DFT results

compound  space group  case  method  surface energy per unit area [J/m²]
HfIr2Zn(110) surface  Fm-3m, cubic  t_film = 4.4 Å  PET-OMat-S (machine-learned potential)  1.8
HfRhAs(10-10) surface  P-62m, hexagonal  t_film = 11.4 Å  GGA-PBEsol  2.1